Q: What does r²SCAN give for interstitial B (Bᵢ) diffusion in WSi₂ in I4/mmm (B adjacent to 2 Si and 2 W at the highest saddle of the three-dimensional diffusion path, with host Si shifted out of lattice positions)?
A: The lower B vibrational frequency ħω normal to the jump path in a rigid host lattice is 67 meV and the ħω of B (stiffer of two modes perpendicular to the path, fixed host) is 115 meV.

Task: estimate the RPBE result for interstitial B (Bᵢ) diffusion in Co in P6₃/mmc (ferromagnetic state, highest-energy saddle for three-dimensional migration, B–Co coordination number 3).
Answer: lower B vibrational frequency ħω normal to the jump path in a rigid host lattice 86 meV and ħω of B (stiffer of two modes perpendicular to the path, fixed host) 86 meV

Q: What does r²SCAN give for interstitial B in TiAl in P4/mmm (most stable site, B next to 2 Al and 4 Ti) (remark: run without spin, though r2SCAN would give the crystal moments)?
A: The B LVM energy (lowest of 3 modes, fixed host) is 81 meV, the B LVM energy (middle of 3 modes, fixed host) is 81 meV and the highest B vibrational frequency ħω in the rigid-lattice approximation is 84 meV.

Q: What does r²SCAN give for B in an interstitial position in Al in Fm-3m (ground-state configuration, B adjacent to 6 Al)?
A: The B LVM energy (lowest of 3 modes, fixed host) is 70 meV, the B LVM energy (middle of 3 modes, fixed host) is 70 meV and the highest B vibrational frequency ħω in the rigid-lattice approximation is 70 meV.